Hf5TiZr2O2 (space group I4/mmm) was studied in TM (remark: doubtful: it includes the strain energy of another functional's geometry), where its energy of mixing from Hf3ZrO and Ti3ZrO in the Pm-3m structure equals 8.527 meV/atom.
HfTi2ZrO (space group P4/mmm) was studied in TM (remark: doubtful: it includes the strain energy of another functional's geometry), where its energy of mixing from Hf3ZrO and Ti3ZrO in the Pm-3m structure equals 11.00 meV/atom.